Calculated properties

* Pd5HgP [P4/mmm], (101) surface: r²SCAN surface energy per unit area 1.35 J/m2
* Hg5Te4S [Imm2], (100) surface: r2SCAN+rVV10 surface energy per unit area 0.26 J/m2
* Ag1 Br3 Pb1 (112) [#63]: r2SCAN+rVV10 surface energy per unit area 0.33 J/m2
* Ag2 Ga3 La1 (11-21) [#191]: r²SCAN surface energy per unit area 0.89 J/m2
* Cu8 Ga7 O16 Sc1 (20-1) [#12]: r²SCAN surface energy per unit area 0.83 J/m2
* Cs1 Sc1 Te2 (0001) [#194]: r²SCAN surface energy per unit area 0.37 J/m2
* La12 O48 Sc1 Y11 (11-1) [#8]: r²SCAN surface energy per unit area 0.94 J/m2
* Zr3SiN [Cmcm], (132) surface: r2SCAN+rVV10 surface energy per unit area 2.37 J/m2
* Nb1 Ni2 Ta1 V2 (100) [#38], spin-unpolarized: r²SCAN surface energy per unit area 2.71 J/m2
* Bi1 Ga2 La5 (114) [#140]: r2SCAN+rVV10 surface energy per unit area 0.94 J/m2
* ZrZn2Ga [P4/mmm], (001) surface: r²SCAN surface energy per unit area 1.59 J/m2
* Co2 Ge2 Ni1 (013) [#51], spin-unpolarized: GGA-PBEsol surface energy per unit area 1.98 J/m2